{"formula": "wurtzite ZnO", "sg": "P63mc", "case": "Cu on Zn's site next to Mg on Zn's site, charge 0, spin 1/2, about C1 symmetry, nucleus: Zn with 4 O at 1.96 to 1.99 Å, 3.17 Å from the atom with the most spin", "xc": "r2SCAN on HSE06 geometries", "remark": "the isotropic part lacks core polarization", "isotropic hyperfine coupling constant of ⁶⁷Zn [MHz]": -3.33, "axial hyperfine parameter b(⁶⁷Zn) (where A∥ = a + 2b) [MHz]": -0.34}